Computed values

V_O–H complex near the a-HfO$_2$/a-SiO$_2$ interface, model 2 (within non-crystalline HfO$_2$, 0.3 Å from interface no. 1) was studied in HISS (remark: one site in one model; a metastable level in HSE06; the same calculation in HSE06 missed its lab check), where its (0/-1) charge transition level above the a-HfO$_2$ VBM equals 4.48 eV.